4H-zinc(II) sulfide, started as P63mc (form 2); PBEsol; energy per atom referenced to form 1 in space group P63mc: 0.79 meV per atom